Simulation summary

Formula	Space group	Theory	min. optical phonon freq. at Γ (imag. as negative) [cm^-1]
cubic Ag₄SbBi	F4̄3m	HSE06	17.69
trigonal TlNiInF₆	P312	CHGNet 0.3.0 (machine-learned potential)	23.21